DFT results

formula & space group & case & method & remark & result \\
\hline
Mg$_{2}$SeI$_{2}$ & R$\bar{3}$m & two-dimensional (2D) nanosheet, 1L & rMS-RPBEl & doubtful: it includes the strain energy of another functional's geometry & formation energy from the elements -1.12 eV atom⁻¹ \\
InCrS3 & - & sheet & vdW-DF-C09 & - & electron affinity 4.95 eV \\
La$_{3}$Pt$_{2}$Ge$_{4}$ & C2/m & (010) face, thickness t = 4.3 Å & MACE-MPA-0 (machine-learned potential) & - & surface energy γ 0.99 J/m2 \\
half-Heusler TiPtGe & F-43m & Cr substituting for Ti, 25% Cr & LDA & - & calculated ε(lowest unoccupied) − ε(highest occupied) 0.000 eV \\
Y6ScAlN8 & R-3m & neutral Y vacancy (site 1 of 3), 48-atom cell & r2SCAN & - & mean outward displacement of first-shell atoms from the defect site 0.182 angstrom; largest host-atom relaxation distance 0.189 angstrom \\
InB$_{2}$P$_{2}$As & P3m1 & point defect Ge$_{\mathrm{As}}$, 1 out of 4 & r2SCAN+SOC & - & energy of substitution 0.15 eV \\
SnPtSe$_{4}$ & C2/m & two-dimensional (2D) nanosheet, 3 monolayers & optB88-vdW & - & m$_{e}$* 0.45 mₑ \\
Cu$_{8}$Sb & - & (110)-oriented film, ≈11-Å-thick layer & HISS & - & density of states N(E) averaged over approximately E$_{F}$ ± 0.2 eV 0.219 states/eV per atom \\
CaScPt$_{2}$Al & I$\bar{4}$m2 & - & PET-MAD-S 1.6 (machine-learned potential) & without LO-TO splitting & highest optical phonon frequency at Γ 309 1/cm \\
CrAg3S4 & I-42m & - & PBEsol & - & unit-cell edge length a 5.576 angstrom; cell parameter along the c axis 10.70 angstrom \\
Rh4Sn3Sb & Pm & neutral B interstitial, 32-atom cell, from the pure elements & N12 & doubtful: it includes the strain energy of another functional's geometry & energy of formation 0.21 eV \\
MgCd$_{3}$Hg$_{2}$Te$_{6}$ & P3m1 & neutral point defect V$_{\mathrm{Cd}}$ (site 1 of 3), supercell of 36 atoms & HSE06 & - & calculated largest energy gap near the Fermi level 0.611 eV; calculated ε(lowest unoccupied) − ε(highest occupied) 0.000 eV; highest spin magnetic moment among all atomic sites 0.000 Bohr magnetons \\